Relaxed structures from a DFT study of interstitial H near the interface of SiO2 on Ge(001)

They can include metastable forms and reference structures, such as a clean host or a free molecule. Learned potentials proposed many of the starting structures, and made any amorphous part.

A periodic cell (Ge96H5O71Si30, charge +1), relaxed in r2SCAN:
202
Lattice="11.3532 0 0 0 11.3532 0 -0.0758 -0.4005 28.642" pbc="T T T"
O 11.342 5.681 0.33
O 5.653 11.24 0.338
Ge 9.792 10.052 0.67
Ge 6.944 6.847 0.782
Ge 10.294 4.362 0.887
Ge 4.518 10.057 1.02
Ge 6.665 1.136 1.084
Ge 1.98 1.823 1.104
Ge 3.632 3.659 1.055
Ge 1.14 6.775 1.127
Ge 8.45 5.464 2.148
Ge 11.18 8.552 2.163
Ge 0.061 2.735 2.317
Ge 5.661 8.345 2.288
Ge 8.445 11.288 2.271
Ge 5.438 2.729 2.406
Ge 2.709 5.458 2.418
Ge 2.861 11.283 2.363
Ge 9.824 7.012 3.593
Ge 1.336 9.833 3.642
Ge 9.899 1.332 3.67
Ge 7.028 4.121 3.661
Ge 4.197 6.937 3.691
Ge 7.096 9.782 3.711
Ge 4.206 1.256 3.9
Ge 1.332 4.116 3.889
Ge 8.456 2.722 5.097
Ge 5.64 5.548 5.113
Ge 11.228 5.613 5.12
Ge 2.753 8.388 5.07
Ge 8.479 8.366 5.13
Ge 11.301 11.243 5.101
Ge 5.667 11.172 5.184
Ge 2.771 2.69 5.256
Ge 9.839 4.168 6.534
Ge 1.346 6.988 6.538
Ge 7.036 6.968 6.543
Ge 4.174 9.774 6.538
Ge 9.9 9.802 6.533
Ge 1.328 1.274 6.595
Ge 7.076 1.285 6.555
Ge 4.231 4.138 6.574
Ge 11.271 2.742 7.946
Ge 5.603 8.368 7.945
Ge 5.642 2.702 7.976
Ge 2.78 5.558 7.952
Ge 8.439 5.559 7.977
Ge 11.304 8.401 7.982
Ge 2.768 11.204 7.969
Ge 8.482 11.214 7.959
Ge 4.201 1.27 9.376
Ge 9.882 1.31 9.357
Ge 1.364 4.129 9.377
Ge 7.048 4.13 9.402
Ge 4.202 6.964 9.378
Ge 9.871 6.969 9.398
Ge 1.359 9.815 9.413
Ge 7.023 9.794 9.353
Ge 11.288 -0.076 10.791
Ge 2.781 2.687 10.794
Ge 8.47 2.691 10.789
Ge 5.613 5.543 10.799
Ge 11.306 5.543 10.803
Ge 2.804 8.394 10.787
Ge 8.43 8.401 10.797
Ge 5.616 11.198 10.79
Ge 7.052 1.256 12.187
Ge 4.218 4.095 12.203
Ge 9.903 4.08 12.21
Ge 1.392 6.988 12.184
Ge 7.01 6.979 12.229
Ge 4.2 9.797 12.243
Ge 9.827 9.883 12.177
Ge 1.361 1.293 12.255
Ge 11.306 8.496 13.49
Ge 5.657 2.651 13.599
Ge 2.81 5.532 13.582
Ge 8.455 5.509 13.554
Ge 2.756 -0.162 13.668
Ge 8.413 -0.115 13.696
Ge 11.302 2.689 13.709
Ge 5.583 8.38 13.699
Ge 9.931 6.991 14.793
Ge 4.19 1.277 15.032
Ge 7.087 4.068 14.996
Ge 1.35 4.218 15.06
Ge 4.146 6.949 15.102
Ge 1.351 9.76 15.101
Ge 6.984 9.796 15.142
Ge 9.856 1.271 15.157
Ge 0.386 6.186 16.189
Ge 3.056 3.011 16.299
Ge 5.492 5.301 16.335
Ge 2.241 7.855 16.345
Ge 8.711 8.463 16.253
Ge 8.806 3.067 16.422
Ge 5.537 -0.103 16.525
Ge 11.024 10.909 16.5
H 9.884 4.137 16.583
O 9.977 9.531 16.839
O 4.235 4.192 16.917
O 6.625 1.007 17.377
O 2.463 2.332 17.84
O 6.459 5.682 17.791
O 10.876 6.049 17.751
O 8.282 7.644 17.752
H 2.525 8.185 17.808
O 4.59 10.446 17.823
O 8.391 2.718 18.123
O 5.713 8.105 18.1
O 11.304 -0.013 18.21
Si 6.941 7.09 18.434
Si 7.062 1.947 18.619
O 1.305 4.522 18.741
Si 5.168 9.389 18.912
O 5.911 2.994 19.022
Si 2.234 3.268 19.129
Si 0.171 5.592 19.153
O 8.954 10.574 19.318
Si 10.557 10.732 19.516
O 3.582 3.891 19.743
O 6.4 10.005 19.733
O 0.842 6.875 19.882
O 11.071 9.25 19.901
O 7.304 1.103 19.972
O 7.264 7.037 20.044
O 4.058 8.873 19.956
O 10.417 4.916 20.103
Si 5.106 3.74 20.174
Si 7.642 10.898 20.189
O 1.581 2.413 20.34
O 5.606 5.221 20.498
O 10.842 0.37 20.767
Si 0.508 8.18 20.774
Si 6.899 5.902 21.143
O 9.562 2.642 21.19
Si 9.588 4.255 21.306
O 8.085 4.821 21.282
Si 3.408 8.382 21.339
O 1.871 8.87 21.323
O 3.386 6.756 21.476
O 5.185 2.987 21.625
O 7.879 10.634 21.764
Si 10.45 1.465 21.873
Si 1.617 2.902 21.884
O 1.686 4.548 21.86
O 11.071 7.653 22.101
Si 2.677 5.696 22.48
O 0.369 2.173 22.576
O 6.517 6.431 22.647
O 4.206 9.05 22.584
O 2.902 2.423 22.736
O 10.304 4.606 22.724
Si 4.25 3.284 22.904
Si 8.187 0.088 23.122
O 9.659 0.72 23.078
O 3.878 4.836 23.19
O 7.151 1.328 23.334
O 4.83 0.132 23.511
O 1.789 6.585 23.498
Si 0.375 7.397 23.564
Si 4.339 9.983 23.892
Si 5.788 1.23 24.165
O 5.065 2.707 24.199
Si 9.926 5.144 24.188
O 8.337 5.375 24.181
Si 7.104 6.39 24.157
O 0.613 8.84 24.235
O 7.953 10.436 24.359
O 10.71 6.525 24.465
O 7.582 7.864 24.562
O 2.904 10.168 24.587
O 5.498 9.409 24.882
Si 7.1 9.299 25.12
Si 1.624 9.493 25.296
O 10.22 4.1 25.398
O 6.153 5.82 25.392
H 5.432 3.344 25.647
O 6.091 0.969 25.755
O 8.34 2.352 26.056
O 2.201 8.312 26.242
O 0.801 10.574 26.183
O 5.967 3.444 26.497
Si 9.246 3.611 26.587
H 9.666 8.038 26.606
Si 6.925 1.958 26.704
O 7.509 9.386 26.691
Si 6.572 5.059 26.762
O 8.145 4.781 26.939
Si 8.616 8.52 27.531
Si 2.441 8.354 27.835
Si 0.77 10.832 27.788
O 9.97 3.18 27.945
O 1.602 0.834 28.078
O 5.917 5.559 28.136
O 7.039 1.66 28.24
O 3.948 8.826 28.17
H 3.923 3.591 28.256
O 7.919 7.274 28.264
O 2.096 6.908 28.428
O 1.448 9.497 28.468
O 10.672 10.95 28.487

A periodic cell (Ge96H5O71Si30, charge -1), relaxed in r2SCAN:
202
Lattice="11.3532 0 0 0 11.3532 0 -0.0758 -0.4005 28.642" pbc="T T T"
O 11.329 5.684 0.363
O 5.605 11.217 0.389
Ge 9.748 10.114 0.609
Ge 6.92 6.879 0.739
Ge 10.253 4.367 0.86
Ge 3.617 3.691 1.024
Ge 4.473 10.038 1.048
Ge 6.692 1.088 1.065
Ge 1.973 1.846 1.084
Ge 1.113 6.804 1.126
Ge 8.416 5.483 2.117
Ge 11.127 8.582 2.122
Ge 0.029 2.735 2.287
Ge 5.446 2.733 2.332
Ge 5.64 8.325 2.293
Ge 8.41 11.247 2.305
Ge 2.687 5.47 2.41
Ge 2.827 11.294 2.359
Ge 7.01 4.123 3.628
Ge 9.803 7.019 3.567
Ge 1.298 9.836 3.623
Ge 9.88 1.32 3.655
Ge 4.177 6.934 3.694
Ge 7.067 9.753 3.728
Ge 4.21 1.274 3.858
Ge 1.304 4.115 3.866
Ge 8.439 2.725 5.073
Ge 5.627 5.54 5.101
Ge 11.208 5.618 5.1
Ge 8.465 8.348 5.132
Ge 2.728 8.395 5.056
Ge 11.284 11.244 5.095
Ge 2.763 2.694 5.225
Ge 5.648 11.18 5.169
Ge 7.063 1.289 6.541
Ge 9.823 4.169 6.518
Ge 1.329 6.99 6.525
Ge 7.023 6.955 6.542
Ge 4.155 9.781 6.525
Ge 9.885 9.8 6.525
Ge 1.323 1.276 6.577
Ge 4.216 4.136 6.561
Ge 11.263 2.744 7.929
Ge 2.77 5.563 7.94
Ge 5.59 8.371 7.933
Ge 8.472 11.217 7.949
Ge 5.63 2.703 7.969
Ge 8.429 5.552 7.977
Ge 11.293 8.403 7.977
Ge 2.756 11.209 7.964
Ge 9.876 1.311 9.349
Ge 7.014 9.797 9.342
Ge 4.193 1.272 9.373
Ge 1.358 4.129 9.363
Ge 7.04 4.124 9.402
Ge 4.194 6.964 9.373
Ge 9.864 6.969 9.393
Ge 1.351 9.818 9.41
Ge 5.614 -0.15 10.786
Ge 11.284 -0.07 10.793
Ge 2.775 2.694 10.791
Ge 8.461 2.683 10.792
Ge 5.61 5.544 10.801
Ge 11.305 5.54 10.793
Ge 2.801 8.398 10.785
Ge 8.424 8.407 10.788
Ge 7.042 1.255 12.205
Ge 4.218 4.091 12.207
Ge 9.905 4.074 12.2
Ge 1.388 6.985 12.176
Ge 7.013 6.984 12.227
Ge 4.207 9.801 12.239
Ge 9.816 9.893 12.175
Ge 1.361 1.3 12.262
Ge 8.465 5.508 13.541
Ge 11.296 8.493 13.472
Ge 5.648 2.648 13.628
Ge 2.817 5.539 13.577
Ge 2.775 -0.151 13.667
Ge 8.407 -0.115 13.716
Ge 11.291 2.691 13.719
Ge 5.597 8.394 13.702
Ge 9.936 6.986 14.789
Ge 7.104 4.078 14.993
Ge 4.198 1.258 15.082
Ge 1.361 4.219 15.051
Ge 4.162 6.959 15.091
Ge 1.352 9.762 15.059
Ge 9.845 1.274 15.183
Ge 6.988 9.793 15.18
Ge 0.424 6.207 16.162
Ge 3.045 3.01 16.313
Ge 5.517 5.322 16.331
Ge 2.265 7.884 16.32
Ge 8.713 8.433 16.279
Ge 8.793 3.078 16.458
Ge 11.037 10.887 16.473
Ge 5.566 -0.104 16.602
H 9.886 4.14 16.597
O 4.261 4.186 16.836
O 10.013 9.489 16.8
O 6.674 1.005 17.412
O 10.933 6.12 17.718
O 2.404 2.399 17.848
O 6.456 5.692 17.798
O 8.304 7.611 17.777
H 2.547 8.228 17.778
O 4.644 10.455 17.909
O 0.055 -0.056 18.147
O 8.337 2.788 18.143
O 5.756 8.126 18.158
Si 6.958 7.08 18.487
Si 7.058 1.948 18.686
O 1.106 4.443 18.886
O 5.842 2.938 19.041
Si 5.271 9.418 19.009
Si 2.228 3.322 19.17
Si 0.167 5.719 19.171
O 9.043 10.678 19.271
O 3.579 4.106 19.535
Si 10.643 10.781 19.5
O 6.544 10.039 19.741
O 0.985 6.978 19.785
O 11.117 9.293 19.919
O 7.375 1.128 20.029
Si 5.022 3.766 20.144
O 10.292 5.395 20.145
O 7.28 6.999 20.086
O 4.187 8.913 20.073
Si 7.785 10.925 20.276
O 1.872 2.394 20.435
O 5.613 5.205 20.49
O 11 0.482 20.654
O 9.922 2.89 20.75
Si 0.597 8.224 20.757
Si 9.628 4.395 21.221
Si 6.891 5.857 21.187
O 8.058 4.752 21.285
O 1.936 8.936 21.315
Si 3.465 8.429 21.431
O 3.431 6.802 21.543
O 4.951 2.975 21.55
Si 10.481 1.645 21.662
O 8.118 10.566 21.782
O 1.768 4.581 21.863
Si 1.701 2.927 21.965
O 11.176 7.615 22.052
O 0.376 2.249 22.513
Si 2.746 5.713 22.539
O 9.426 1.15 22.683
O 10.274 4.602 22.697
O 6.474 6.357 22.681
O 4.176 9.091 22.711
O 2.867 2.48 22.978
Si 4.28 3.265 23.004
O 3.939 4.851 23.235
Si 8.351 -0.037 23.275
O 7.226 1.193 23.487
O 1.825 6.596 23.546
Si 0.389 7.372 23.556
O 4.76 0.148 23.692
Si 4.209 10.031 24.035
O 7.246 10.195 24.075
O 5.216 2.689 24.155
Si 9.891 5.132 24.165
O 8.321 5.404 24.175
Si 6.955 6.229 24.237
H 9.421 10.809 24.174
Si 5.853 1.185 24.272
O 0.517 8.816 24.253
O 10.706 6.499 24.423
O 2.696 10.277 24.549
O 7.196 7.685 24.837
Si 6.741 9.204 25.172
O 5.106 9.301 25.182
Si 1.495 9.534 25.296
O 10.19 4.11 25.391
O 6.051 5.445 25.363
O 6.067 0.949 25.883
O 8.285 2.399 26.085
O 2.146 8.384 26.243
O 0.645 10.567 26.227
H 9.546 8.055 26.534
Si 9.185 3.654 26.572
O 7.379 9.422 26.687
Si 6.897 1.962 26.812
Si 6.5 4.864 26.818
O 6.016 3.328 27.026
O 8.136 4.862 26.956
Si 8.529 8.589 27.462
Si 2.396 8.384 27.826
Si 0.736 10.868 27.814
O 9.961 3.22 27.923
O 1.617 0.85 28.061
O 5.898 5.722 28.074
O 7.321 1.348 28.242
H 3.872 3.648 28.229
O 3.904 8.809 28.207
O 2.028 6.932 28.402
O 7.986 7.443 28.456
O 1.419 9.53 28.489
O 10.702 -0.299 28.623

A periodic cell (Ge96H5O71Si30, charge -1), relaxed in r2SCAN:
202
Lattice="11.3532 0 0 0 11.3532 0 -0.0758 -0.4005 28.642" pbc="T T T"
O 0.031 5.679 0.379
O 5.664 11.188 0.394
Ge 9.823 10.051 0.626
Ge 10.338 4.328 0.848
Ge 6.747 1.075 1.045
Ge 3.683 3.665 1.029
Ge 6.994 6.837 0.95
Ge 4.544 9.997 1.05
Ge 2.042 1.812 1.107
Ge 1.184 6.772 1.155
Ge 8.551 5.453 2.196
Ge 11.207 8.553 2.155
Ge 0.096 2.707 2.299
Ge 5.515 2.716 2.334
Ge 8.473 11.232 2.287
Ge 2.752 5.437 2.428
Ge 5.681 8.32 2.377
Ge 2.901 11.259 2.371
Ge 7.073 4.105 3.646
Ge 9.898 7 3.62
Ge 1.361 9.823 3.646
Ge 9.925 1.306 3.658
Ge 4.208 6.917 3.735
Ge 7.124 9.767 3.751
Ge 4.275 1.26 3.862
Ge 1.359 4.094 3.881
Ge 8.484 2.701 5.09
Ge 5.676 5.52 5.115
Ge 11.281 5.599 5.137
Ge 8.519 8.342 5.139
Ge 2.764 8.377 5.09
Ge 11.327 11.232 5.101
Ge 2.817 2.671 5.229
Ge 5.702 11.179 5.192
Ge 9.866 4.154 6.527
Ge 7.069 6.948 6.54
Ge 4.201 9.772 6.535
Ge 9.927 9.791 6.535
Ge 1.366 1.265 6.579
Ge 7.105 1.282 6.566
Ge 4.258 4.119 6.569
Ge 1.375 6.977 6.563
Ge 11.303 2.731 7.933
Ge 5.635 8.357 7.933
Ge 5.665 2.696 7.983
Ge 2.815 5.543 7.955
Ge 8.465 5.544 7.977
Ge 11.322 8.393 7.991
Ge 2.791 11.197 7.967
Ge 8.507 11.203 7.96
Ge 9.906 1.306 9.346
Ge 7.043 9.786 9.35
Ge 4.218 1.265 9.376
Ge 1.387 4.119 9.371
Ge 7.065 4.13 9.406
Ge 4.237 6.954 9.369
Ge 9.885 6.963 9.399
Ge 1.378 9.812 9.412
Ge 11.301 -0.078 10.789
Ge 2.796 2.68 10.797
Ge 8.49 2.688 10.776
Ge -0.027 5.537 10.792
Ge 5.631 5.54 10.813
Ge 2.834 8.385 10.765
Ge 8.444 8.394 10.8
Ge 5.631 11.19 10.783
Ge 7.064 1.258 12.169
Ge 4.228 4.085 12.211
Ge 9.919 4.076 12.195
Ge 1.427 6.979 12.155
Ge 7.021 6.986 12.242
Ge 4.207 9.793 12.231
Ge 9.842 9.881 12.176
Ge 1.364 1.292 12.257
Ge 8.476 5.504 13.54
Ge 0.003 8.494 13.453
Ge 5.663 2.628 13.601
Ge 2.81 5.527 13.583
Ge 2.752 -0.177 13.657
Ge 8.419 -0.099 13.683
Ge 11.307 2.698 13.709
Ge 5.584 8.4 13.705
Ge 9.973 7.001 14.734
Ge 4.167 1.256 15.026
Ge 7.099 4.061 14.972
Ge 1.338 4.229 15.075
Ge 4.135 6.961 15.089
Ge 1.35 9.757 15.109
Ge 6.962 9.859 15.14
Ge 9.853 1.287 15.152
Ge 8.722 8.503 16.11
Ge 0.363 6.193 16.22
Ge 3.043 2.997 16.295
Ge 5.485 5.295 16.272
Ge 8.782 3.061 16.443
Ge 2.235 7.851 16.36
Ge 11.01 10.924 16.497
Ge 5.485 -0.085 16.583
H 9.866 4.125 16.612
O 4.251 4.17 16.842
O 9.94 9.559 16.815
O 6.432 1.156 17.406
O 8.29 7.498 17.466
O 6.417 5.647 17.734
O 10.857 6.029 17.77
H 2.544 8.188 17.815
O 2.534 2.357 17.869
O 4.575 10.392 17.854
O 5.794 8.114 18.023
O 8.358 2.682 18.122
O 11.274 0.019 18.197
Si 6.999 7.049 18.302
Si 6.981 2.023 18.669
O 1.31 4.524 18.702
Si 5.199 9.318 18.92
O 5.948 3.155 19.122
Si 2.296 3.327 19.145
Si 0.172 5.568 19.175
O 8.94 10.625 19.324
Si 10.549 10.737 19.514
O 3.609 4.057 19.706
O 6.413 9.976 19.725
O 7.481 7.003 19.834
O 11.078 9.24 19.805
O 0.835 6.87 19.876
O 7.208 1.099 19.963
O 4.125 8.713 19.953
O 10.466 4.85 20.132
Si 5.12 3.959 20.238
Si 7.617 10.914 20.204
O 1.66 2.434 20.331
O 5.619 5.452 20.535
Si 0.515 8.207 20.736
O 10.876 0.318 20.79
O 8.016 4.662 20.981
O 9.563 2.565 21.142
Si 7.069 5.992 21.053
O 1.889 8.917 21.229
Si 9.515 4.182 21.258
Si 3.408 8.371 21.365
O 3.277 6.77 21.621
O 5.135 3.195 21.666
O 7.859 10.661 21.766
Si 10.438 1.421 21.886
Si 1.616 2.895 21.888
O 1.609 4.54 21.857
O 11.044 7.753 22.053
O 7.122 6.689 22.457
O 0.359 2.152 22.552
Si 2.537 5.686 22.582
O 4.2 9.13 22.554
O 2.896 2.416 22.732
O 10.05 4.587 22.728
Si 4.212 3.325 22.988
O 9.638 0.686 23.086
Si 8.146 0.074 23.162
O 3.693 4.825 23.323
O 7.122 1.309 23.374
O 4.791 0.175 23.602
O 1.553 6.519 23.556
Si 0.177 7.397 23.563
H 5.356 6.44 23.844
Si 4.317 10.014 23.911
O 5.053 2.731 24.212
Si 9.594 5.179 24.169
Si 6.777 6.388 24.203
Si 5.767 1.287 24.254
O 8.004 5.239 24.266
O 10.362 6.608 24.328
O 0.505 8.796 24.306
O 7.92 10.377 24.355
O 2.834 10.118 24.542
O 7.484 7.803 24.685
O 5.442 9.433 24.923
Si 7.049 9.255 25.143
Si 1.584 9.449 25.298
O 10.116 4.235 25.4
O 6.118 0.999 25.815
O 6.213 5.876 25.833
O 8.344 2.419 26.094
O 0.799 10.544 26.216
O 2.204 8.295 26.254
Si 9.234 3.672 26.631
H 9.552 7.885 26.635
O 7.487 9.412 26.721
Si 6.927 2.018 26.784
O 6.054 3.377 26.961
Si 6.583 4.933 27.038
O 8.219 4.797 27.239
Si 8.556 8.502 27.531
Si 2.473 8.33 27.837
Si 0.821 10.82 27.813
O 10.116 3.169 27.902
O 1.681 0.809 28.087
O 7.312 1.356 28.204
H 3.914 3.608 28.226
O 3.979 8.783 28.196
O 2.122 6.889 28.444
O 5.963 5.468 28.475
O 7.871 7.448 28.518
O 1.492 9.478 28.49
O 10.758 -0.377 28.577

A periodic cell (Ge96H5O71Si30, charge -1), relaxed in r2SCAN:
202
Lattice="11.3532 0 0 0 11.3532 0 -0.0758 -0.4005 28.642" pbc="T T T"
O 8.009 7.971 0.092
O 11.283 5.659 0.405
O 5.603 11.179 0.399
Ge 9.816 10.105 0.597
Ge 6.858 6.849 0.814
Ge 10.216 4.347 0.951
Ge 6.653 1.095 1.051
Ge 1.971 1.845 1.135
Ge 3.619 3.684 1.072
Ge 4.459 10.013 1.064
Ge 1.084 6.768 1.159
Ge 8.382 5.466 2.177
Ge 11.132 8.571 2.155
Ge 8.413 11.247 2.249
Ge 0.023 2.727 2.343
Ge 5.591 8.302 2.344
Ge 5.432 2.71 2.383
Ge 2.667 5.454 2.448
Ge 2.822 11.28 2.389
Ge 9.778 7.021 3.592
Ge 9.856 1.299 3.666
Ge 6.988 4.105 3.677
Ge 4.137 6.924 3.744
Ge 1.292 9.824 3.656
Ge 7.062 9.76 3.709
Ge 4.193 1.256 3.898
Ge 1.295 4.103 3.912
Ge 8.424 2.704 5.1
Ge 5.6 5.528 5.135
Ge 11.187 5.616 5.122
Ge 2.703 8.387 5.101
Ge 8.444 8.361 5.143
Ge 11.261 11.232 5.114
Ge 5.647 11.167 5.183
Ge 2.751 2.682 5.264
Ge 9.806 4.161 6.534
Ge 4.147 9.775 6.543
Ge 9.862 9.796 6.548
Ge 1.299 1.267 6.598
Ge 7.045 1.278 6.566
Ge 4.196 4.128 6.597
Ge 1.3 6.983 6.556
Ge 7.004 6.958 6.552
Ge 11.245 2.742 7.947
Ge 5.614 2.696 7.992
Ge 2.745 5.556 7.964
Ge 8.41 5.551 7.986
Ge 5.574 8.365 7.951
Ge 11.266 8.399 7.999
Ge 2.741 11.203 7.977
Ge 8.451 11.213 7.972
Ge 4.171 1.268 9.389
Ge 9.853 1.314 9.361
Ge 1.334 4.126 9.386
Ge 7.02 4.128 9.413
Ge 4.172 6.963 9.386
Ge 9.839 6.965 9.412
Ge 1.332 9.814 9.42
Ge 6.994 9.79 9.362
Ge 11.263 -0.07 10.793
Ge 2.754 2.69 10.806
Ge 8.445 2.694 10.8
Ge 5.586 5.545 10.809
Ge 11.283 5.545 10.813
Ge 2.778 8.394 10.796
Ge 8.402 8.402 10.808
Ge 5.59 11.197 10.799
Ge 7.027 1.256 12.196
Ge 4.193 4.097 12.214
Ge 9.88 4.085 12.217
Ge 1.37 6.988 12.197
Ge 6.982 6.983 12.24
Ge 4.175 9.8 12.25
Ge 9.806 9.891 12.178
Ge 1.329 1.297 12.264
Ge 11.283 8.504 13.492
Ge 5.628 2.647 13.609
Ge 2.795 5.54 13.599
Ge 8.434 5.516 13.56
Ge 2.727 -0.159 13.67
Ge 8.402 -0.104 13.702
Ge 11.278 2.701 13.719
Ge 5.563 8.392 13.709
Ge 9.911 7.002 14.797
Ge 4.156 1.272 15.04
Ge 7.073 4.062 14.991
Ge 1.333 4.221 15.071
Ge 4.137 6.96 15.118
Ge 1.329 9.762 15.106
Ge 6.977 9.808 15.143
Ge 9.836 1.287 15.171
Ge 0.369 6.195 16.186
Ge 3.031 3.01 16.318
Ge 5.499 5.309 16.331
Ge 8.694 8.474 16.267
Ge 8.774 3.073 16.449
Ge 2.225 7.86 16.355
Ge 5.526 -0.097 16.519
Ge 11.016 10.929 16.505
H 9.853 4.142 16.608
O 9.944 9.569 16.832
O 4.219 4.21 16.867
O 6.553 1.08 17.342
O 10.826 6.095 17.716
O 6.519 5.66 17.752
O 8.265 7.684 17.77
H 2.505 8.195 17.817
O 4.615 10.398 17.794
O 2.434 2.349 17.855
O 8.335 2.722 18.132
O 5.684 8.023 18.142
O -0.015 0.016 18.195
Si 6.958 7.055 18.467
Si 6.974 1.994 18.62
O 1.212 4.521 18.67
Si 5.207 9.364 18.907
O 5.838 3.063 18.984
Si 2.184 3.322 19.13
Si 0.08 5.581 19.131
O 8.99 10.751 19.323
Si 10.599 10.768 19.52
O 3.53 4.033 19.624
O 6.509 9.964 19.62
O 11.029 9.239 19.802
O 0.746 6.851 19.881
O 7.16 1.116 19.953
O 10.295 4.847 19.969
O 4.106 8.952 19.983
Si 5.026 3.828 20.136
O 7.335 6.962 20.052
Si 7.64 10.949 20.177
O 1.591 2.481 20.369
O 5.543 5.303 20.472
Si 0.47 8.204 20.732
O 10.977 0.329 20.795
O 7.957 4.564 21.04
O 9.575 2.538 21.096
Si 6.927 5.795 21.129
Si 9.51 4.164 21.218
O 1.854 8.916 21.183
Si 3.385 8.431 21.327
O 3.378 6.811 21.427
O 5.054 3.035 21.546
O 7.842 10.663 21.743
O 1.677 4.632 21.796
Si 10.477 1.435 21.866
Si 1.58 2.994 21.923
O 11.049 7.788 22.085
Si 2.658 5.768 22.46
O 0.341 2.213 22.577
O 10.165 4.649 22.567
O 4.127 9.114 22.591
O 6.725 6.228 22.671
O 2.848 2.51 22.788
Si 4.229 3.339 22.913
O 9.678 0.66 23.043
Si 8.189 0.063 23.138
O 3.857 4.905 23.156
O 7.182 1.3 23.391
O 1.796 6.736 23.419
O 4.867 0.143 23.563
Si 0.346 7.489 23.555
Si 4.378 9.998 23.921
O 5.102 2.749 24.116
H 0.444 4.579 24.115
Si 5.794 1.295 24.212
Si 10.358 5.007 24.217
Si 7.361 6.188 24.193
O 0.649 8.948 24.201
O 8.617 5.248 24.307
O 8.002 10.345 24.328
O 10.68 6.651 24.436
O 7.666 7.754 24.498
O 2.981 10.173 24.703
O 5.558 9.328 24.819
Si 7.159 9.166 25.046
Si 1.644 9.52 25.312
O 6.296 5.69 25.367
O 10.294 4.13 25.665
O 6.061 1.037 25.795
O 8.255 2.478 26.108
O 0.823 10.602 26.215
O 2.139 8.303 26.268
O 7.527 9.227 26.642
Si 9.182 3.689 26.693
H 9.563 7.687 26.726
Si 6.831 2.079 26.768
Si 6.549 4.986 26.809
O 5.963 3.464 26.885
O 8.146 4.895 27.145
Si 8.608 8.442 27.561
Si 0.805 10.865 27.81
Si 2.391 8.335 27.852
O 1.676 0.842 28.108
O 9.82 3.123 28.086
O 5.882 5.815 28.059
O 7.134 1.448 28.213
O 3.899 8.78 28.217
H 3.9 3.636 28.28
O 2.023 6.895 28.453
O 1.427 9.502 28.497
O 10.736 -0.308 28.559
